Simulation summary

Q: What does PBEsol give for MgTaAu<sub>6</sub> (No. 123) (+2.4% isotropic strain within the (100) plane)?
A: The volume per atom is 17.3 Å3/atom.

Q: What does r2SCAN give for Hg5Zn2Te7 (R-3m)?
A: The volume per atom is 27.0 Å3/atom.

Q: What does PBEsol give for MoWO<sub>6</sub> (No. 99)?
A: The volume per atom is 13.9 Å3/atom.

Task: estimate the r2SCAN result for VP<sub>4</sub> (No. 15) (+0.5% isotropic strain within the (100) plane).
Answer: volume per atom 15.8 Å3/atom

Q: What does HSE06 give for InGa<sub>2</sub>BP<sub>4</sub> (No. 160)?
A: The volume per atom is 19.4 Å3/atom.

Q: What does r2SCAN give for LiNbIrAl (F-43m)?
A: The volume per atom is 14.5 Å3/atom.

Task: estimate the HSE06 result for CsNaOsO<sub>4</sub> (No. 82).
Answer: volume per atom 24.0 Å3/atom

Q: What does rev-vdW-DF2 give for SOCl<sub>2</sub> (No. 14) (P = 4 GPa)?
A: The volume per atom is 18.7 Å3/atom.

Q: What does HSE06 give for TaTi<sub>5</sub>Co<sub>2</sub> (No. 115)?
A: The volume per atom is 14.8 Å3/atom.

Task: estimate the PBEsol result for RuBi<sub>2</sub>O<sub>6</sub> (No. 12) (+1.6% isotropic strain within the (100) plane).
Answer: volume per atom 13.3 Å3/atom

Q: What does r2SCAN give for Hf<sub>3</sub>Pd<sub>4</sub>Si<sub>4</sub> (No. 71)?
A: The volume per atom is 15.8 Å3/atom.

Q: What does HSE06 give for Ba<sub>3</sub>SrMg<sub>2</sub>Si<sub>4</sub>O<sub>14</sub> (No. 8)?
A: The volume per atom is 14.9 Å3/atom.